Calculated properties

Si–H oxidation in SiH(SiH3)2–H (Si cluster model) by H2O2(aq), microsolvated by 6 additional waters, etchant at 1 mol L⁻¹, alternative to the lowest-energy path found, oxidation in a single step
functional: LC-ωPBE-D3(BJ)/SMD//B3LYP-D4
remark: this method missed its lab check
Gibbs free energy barrier at 25 °C (largest rise from the reactants or any preceding minimum): 167.4 kJ mol⁻¹

aqueous oxidation of the Si-H bond of Si(OSiH3)(SiH3)2-H (a cluster model of silicon's native oxide) by H2O2 with F⁻, stepwise oxidation by 1 molar preassociated etchant with 3 added explicit waters
functional: LC-ωPBE-D3(BJ)/SMD//B3LYP-D4
remark: this method missed its lab check
Gibbs free energy barrier at 25 °C (largest rise from the reactants or any preceding minimum): 120.0 kJ mol⁻¹
log10 of the reaction rate per bond in 1/s from the Eyring equation at 25 °C with the preassociated etchant complex at 1 M: -8.2